DFT results

HfZrTiS6 (P3m1) (+1.5% uniaxial strain along [11-20]) was studied in rVV10, where its strain energy per atom equals 1.716 meV/atom and its axial stress under uniaxial loading (tensile positive) equals 1.810 GPa.
Within PET-OMAD-S (machine-learned potential), ordered Ge0.25Si0.75 (R-3) (biaxially strained by -0.5% in the (0001) plane) is found to have a strain energy per atom of 0.346 meV/atom and a mean in-plane stress (negative in compression) of -0.611 GPa.